First-principles data

compound, symmetry, theory, remark, ΔE_mix vs. P63/mmc GeSb and P63/mmc SnSb [meV atom⁻¹]
SnGeSb2, "P-3m1, trigonal", GGA-PBE, doubtful: the cell and its end members may not have kept one structure, 5.788